Ga on Cd2SeTe(001) by r2SCAN meta-GGA → specific interface energy γi 0.353 J m-2